Computed values

β-Cu2HgI4 | r2SCAN+rVV10 | electric field gradient Vzz at Hg: -0.87 ×10²¹ V/m² | Hg-site field-gradient asymmetry parameter: 0.00